{"compound": "isolated neutral V–Fe atom pair", "system": "for the lowest-energy unrestricted determinant found", "method": "scalar-relativistic MP2", "remark": "less sure, as one determinant describes the pair poorly; unlike r2SCAN's", "net number of unpaired spins (1.5 Å apart)": 3, "net number of unpaired spins (1.6 Å apart)": 3}
{"compound": "an isolated pair of neutral B and Sr atoms", "system": "lowest electronic state found, spin-unrestricted", "method": "scalar-relativistic r2SCAN", "net number of unpaired spins (0.4 Å apart)": 1, "net number of unpaired spins (0.45 Å apart)": 1, "net number of unpaired spins (0.5 Å apart)": 1, "net number of unpaired spins (0.6 Å apart)": 1, "net number of unpaired spins (0.7 Å apart)": 1, "net number of unpaired spins (0.8 Å apart)": 1}
{"compound": "isolated neutral Co–Xe atom pair", "system": "for the lowest-energy unrestricted determinant found", "method": "scalar-relativistic ωB97M-V", "remark": "unlike r2SCAN's", "net number of unpaired spins (0.35 Å apart)": 3, "net number of unpaired spins (2.2 Å apart)": 1}
{"compound": "isolated neutral La–Hg atom pair", "system": "for the lowest-energy unrestricted determinant found", "method": "scalar-relativistic PBE0", "remark": "unlike r2SCAN's", "net number of unpaired spins (0.8 Å apart)": 5, "net number of unpaired spins (1 Å apart)": 3}
{"compound": "an isolated pair of neutral Cl and Cr atoms", "system": "lowest electronic state found, spin-unrestricted", "method": "scalar-relativistic ωB97M-V", "remark": "unlike r2SCAN's", "net number of unpaired spins (1.2 Å apart)": 3, "net number of unpaired spins (1.3 Å apart)": 3, "net number of unpaired spins (1.4 Å apart)": 3}
{"compound": "isolated neutral Ti–Sn atom pair", "system": "for the lowest-energy unrestricted determinant found", "method": "scalar-relativistic r2SCAN", "net number of unpaired spins (2 Å apart)": 4, "net number of unpaired spins (2.2 Å apart)": 4, "net number of unpaired spins (2.4 Å apart)": 4}
{"compound": "an isolated pair of neutral C and Sc atoms", "system": "lowest electronic state found, spin-unrestricted", "method": "scalar-relativistic r2SCAN", "remark": "spin-contaminated, so the true ground state's may differ", "net number of unpaired spins (0.15 Å apart)": 1}
{"compound": "an isolated pair of neutral I and Ba atoms", "system": "lowest electronic state found, spin-unrestricted", "method": "scalar-relativistic Hartree-Fock", "remark": "unlike r2SCAN's", "net number of unpaired spins (0.6 Å apart)": 1, "net number of unpaired spins (0.8 Å apart)": 7, "net number of unpaired spins (1.2 Å apart)": 3}
{"compound": "isolated neutral Li–Be atom pair", "system": "for the lowest-energy unrestricted determinant found", "method": "scalar-relativistic LDA", "remark": "unlike r2SCAN's", "net number of unpaired spins (0.25 Å apart)": 1, "net number of unpaired spins (1.2 Å apart)": 1}
{"compound": "isolated neutral Si–Kr atom pair", "system": "for the lowest-energy unrestricted determinant found", "method": "scalar-relativistic Hartree-Fock", "remark": "unlike r2SCAN's", "net number of unpaired spins (0.7 Å apart)": 2}
{"compound": "isolated neutral Sb–Ir atom pair", "system": "for the lowest-energy unrestricted determinant found", "method": "scalar-relativistic CCSD(T)", "remark": "unlike r2SCAN's", "net number of unpaired spins (0.9 Å apart)": 0.00}
{"compound": "isolated neutral Be–Ti atom pair", "system": "for the lowest-energy unrestricted determinant found", "method": "scalar-relativistic Hartree-Fock", "remark": "unlike r2SCAN's", "net number of unpaired spins (2 Å apart)": 2}
{"compound": "an isolated pair of neutral Rb and Sb atoms", "system": "lowest electronic state found, spin-unrestricted", "method": "scalar-relativistic CCSD(T)", "remark": "unlike r2SCAN's", "net number of unpaired spins (2.4 Å apart)": 0.00}
{"compound": "an isolated pair of neutral Fe and Au atoms", "system": "lowest electronic state found, spin-unrestricted", "method": "scalar-relativistic Hartree-Fock", "remark": "unlike r2SCAN's", "net number of unpaired spins (1.3 Å apart)": 5, "net number of unpaired spins (1.4 Å apart)": 5}
{"compound": "isolated neutral F–Nb atom pair", "system": "for the lowest-energy unrestricted determinant found", "method": "scalar-relativistic Hartree-Fock", "remark": "unlike r2SCAN's", "net number of unpaired spins (0.9 Å apart)": 4, "net number of unpaired spins (1 Å apart)": 4, "net number of unpaired spins (1.1 Å apart)": 2, "net number of unpaired spins (1.2 Å apart)": 2}
{"compound": "isolated neutral Cu–Sb atom pair", "system": "for the lowest-energy unrestricted determinant found", "method": "scalar-relativistic r2SCAN", "remark": "spin-contaminated, so the true ground state's may differ", "net number of unpaired spins (0.35 Å apart)": 0.00}
{"compound": "isolated neutral Na–Pd atom pair", "system": "for the lowest-energy unrestricted determinant found", "method": "scalar-relativistic Hartree-Fock", "remark": "unlike r2SCAN's", "net number of unpaired spins (0.4 Å apart)": 3}
{"compound": "isolated neutral Te–Tl atom pair", "system": "for the lowest-energy unrestricted determinant found", "method": "scalar-relativistic ωB97M-V", "remark": "unlike r2SCAN's", "net number of unpaired spins (0.6 Å apart)": 3}
{"compound": "isolated neutral Ti–Sr atom pair", "system": "for the lowest-energy unrestricted determinant found", "method": "scalar-relativistic MP2", "remark": "unlike r2SCAN's", "net number of unpaired spins (1.8 Å apart)": 0.00, "net number of unpaired spins (2 Å apart)": 0.00}
{"compound": "isolated neutral Te–Pt atom pair", "system": "for the lowest-energy unrestricted determinant found", "method": "scalar-relativistic ωB97M-V", "remark": "unlike r2SCAN's", "net number of unpaired spins (0.4 Å apart)": 0.00, "net number of unpaired spins (1.2 Å apart)": 0.00}
{"compound": "isolated neutral Na–Te atom pair", "system": "for the lowest-energy unrestricted determinant found", "method": "scalar-relativistic r2SCAN", "net number of unpaired spins (0.25 Å apart)": 3, "net number of unpaired spins (0.3 Å apart)": 3, "net number of unpaired spins (0.35 Å apart)": 1, "net number of unpaired spins (0.45 Å apart)": 1, "net number of unpaired spins (0.5 Å apart)": 1, "net number of unpaired spins (0.6 Å apart)": 1}
{"compound": "an isolated pair of neutral Ni and Sb atoms", "system": "lowest electronic state found, spin-unrestricted", "method": "scalar-relativistic MP2", "remark": "unlike r2SCAN's", "net number of unpaired spins (1.1 Å apart)": 3, "net number of unpaired spins (2 Å apart)": 3}
{"compound": "isolated neutral Co–In atom pair", "system": "for the lowest-energy unrestricted determinant found", "method": "scalar-relativistic MP2", "remark": "unlike r2SCAN's", "net number of unpaired spins (0.8 Å apart)": 0.00, "net number of unpaired spins (1.3 Å apart)": 2, "net number of unpaired spins (1.5 Å apart)": 0.00}
{"compound": "isolated neutral V–Pb atom pair", "system": "for the lowest-energy unrestricted determinant found", "method": "scalar-relativistic r2SCAN", "net number of unpaired spins (0.7 Å apart)": 1, "net number of unpaired spins (0.8 Å apart)": 1, "net number of unpaired spins (0.9 Å apart)": 1, "net number of unpaired spins (1 Å apart)": 1, "net number of unpaired spins (1.1 Å apart)": 1, "net number of unpaired spins (2.4 Å apart)": 5}
{"compound": "isolated neutral He–S atom pair", "system": "for the lowest-energy unrestricted determinant found", "method": "scalar-relativistic r2SCAN", "net number of unpaired spins (0.05 Å apart)": 0.00, "net number of unpaired spins (0.07 Å apart)": 0.00, "net number of unpaired spins (0.1 Å apart)": 0.00, "net number of unpaired spins (0.125 Å apart)": 0.00, "net number of unpaired spins (0.15 Å apart)": 0.00, "net number of unpaired spins (0.2 Å apart)": 0.00}
{"compound": "an isolated pair of neutral Rb and Lu atoms", "system": "lowest electronic state found, spin-unrestricted", "method": "scalar-relativistic Hartree-Fock", "remark": "unlike r2SCAN's", "net number of unpaired spins (0.4 Å apart)": 2, "net number of unpaired spins (0.6 Å apart)": 2, "net number of unpaired spins (0.7 Å apart)": 2, "net number of unpaired spins (0.8 Å apart)": 2, "net number of unpaired spins (1.1 Å apart)": 6, "net number of unpaired spins (1.2 Å apart)": 2}
{"compound": "isolated neutral Sc–Hg atom pair", "system": "for the lowest-energy unrestricted determinant found", "method": "scalar-relativistic r2SCAN", "remark": "spin-contaminated, so the true ground state's may differ", "net number of unpaired spins (2.8 Å apart)": 1}
{"compound": "isolated neutral Br–Te atom pair", "system": "for the lowest-energy unrestricted determinant found", "method": "scalar-relativistic r2SCAN", "net number of unpaired spins (2.2 Å apart)": 1, "net number of unpaired spins (2.4 Å apart)": 1}
{"compound": "an isolated pair of neutral Be and Cr atoms", "system": "lowest electronic state found, spin-unrestricted", "method": "scalar-relativistic Hartree-Fock", "remark": "unlike r2SCAN's", "net number of unpaired spins (0.45 Å apart)": 2, "net number of unpaired spins (0.5 Å apart)": 2, "net number of unpaired spins (0.6 Å apart)": 2, "net number of unpaired spins (0.7 Å apart)": 2, "net number of unpaired spins (0.8 Å apart)": 2, "net number of unpaired spins (0.9 Å apart)": 2}
{"compound": "an isolated pair of neutral Sc and I atoms", "system": "lowest electronic state found, spin-unrestricted", "method": "scalar-relativistic MP2", "remark": "unlike r2SCAN's", "net number of unpaired spins (1.5 Å apart)": 0.00, "net number of unpaired spins (1.6 Å apart)": 0.00, "net number of unpaired spins (2.2 Å apart)": 0.00}
{"compound": "isolated neutral Al–V atom pair", "system": "for the lowest-energy unrestricted determinant found", "method": "scalar-relativistic r2SCAN", "net number of unpaired spins (0.45 Å apart)": 2, "net number of unpaired spins (0.5 Å apart)": 2, "net number of unpaired spins (0.6 Å apart)": 2, "net number of unpaired spins (0.7 Å apart)": 2, "net number of unpaired spins (0.8 Å apart)": 4, "net number of unpaired spins (0.9 Å apart)": 4}
{"compound": "isolated neutral Cr–Ga atom pair", "system": "for the lowest-energy unrestricted determinant found", "method": "scalar-relativistic MP2", "remark": "less sure, as one determinant describes the pair poorly; unlike r2SCAN's", "net number of unpaired spins (1.2 Å apart)": 1}